DFT results

formula  symmetry  theory  shear modulus [GPa]  Young's modulus E [GPa]  Poisson coefficient  density [g/cm3]  K [GPa]  elastic anisotropy (universal index)
intermetallic Sr₂Pt₂Cu  Immm  DFT (r2SCAN)  33.3  87.4  0.31  9.20  76.2  0.52